Computed values

According to GGA-PBEsol, Sc4BiTeS2 (Pmmm) has a density of states within about 0.4 eV of the Fermi energy of 0.588 states/eV per atom.